Calculated properties

Formula, System, Theory, Remark, Result
glassy InGaZnO₄, "O atom (bonded to 1 In, 1 Ga and 2 Zn; 3.32 Å from the defect) at an O vacancy holding one H (charge -1; as H on metal; the missing O was bonded to 3 In and 1 Zn; nearest metals Zn at 1.6 Å, In at 1.9 Å, In at 2.4 Å, In at 2.4 Å and Ga at 3.5 Å)", r2SCAN, "such values missed their lab check; a learned potential made the glass; metals trap two of the electrons, and in HSE06 such forms are almost never as stable as charge +1", quadrupole coupling C_Q of ¹⁷O 2.15 MHz; field-gradient asymmetry η 0.58
amorphous In-Ga-Zn oxide (In:Ga:Zn = 4:2:3), "O atom (bonded to 1 Ga and 2 Zn; to 1 Ga and 3 Zn without the defect; 3.26 Å from the defect) at an O vacancy (charge +2; the missing O was bonded to 1 In, 1 Ga and 2 Zn; nearest metals Zn at 2.3 Å, Zn at 2.3 Å, Ga at 2.9 Å, Ga at 3.2 Å and In at 3.7 Å)", HSE06 on r2SCAN geometries, such values missed their lab check; a learned potential made the glass; includes a lasting rearrangement of the glass, quadrupole coupling C_Q of ¹⁷O 5.39 MHz